Computed values

Task: estimate the PBEsol result for LiTaTe2 [P63/mmc].
Answer: mean electron effective mass 0.40 electron masses

Task: estimate the r2SCAN result for HfMgO5Si [C2/c].
Answer: mean electron effective mass 0.48 electron masses